Calculated properties

Q: What does r2SCAN give for orthorhombic Ga2PdYb (Cmcm)?
A: The shear modulus is 36.0 GPa, the Young's modulus is 95.2 GPa, the Poisson ratio is 0.32, the density is 9.49 g/cm³, the hydrostatic bulk modulus is 89.0 GPa and the universal anisotropy index is 0.72.

Task: estimate the r2SCAN result for LaPt3As (P4/nmm).
Answer: shear modulus 60.7 GPa, Young's modulus 161 GPa, Poisson ratio 0.32, density 13.7 g/cm³, hydrostatic bulk modulus 151 GPa and universal anisotropy index 0.04

Task: estimate the r2SCAN result for RbPbIO6 (P6322).
Answer: shear modulus 20.1 GPa, Young's modulus 52.7 GPa, Poisson ratio 0.31, density 5.29 g/cm³, hydrostatic bulk modulus 34.7 GPa and universal anisotropy index 1.9

Task: estimate the r²SCAN+U result for PtCrSbO6 (P42nm).
Answer: shear modulus 102 GPa, Young's modulus 267 GPa, Poisson ratio 0.31, density 7.91 g/cm³, hydrostatic bulk modulus 232 GPa and universal anisotropy index 3.2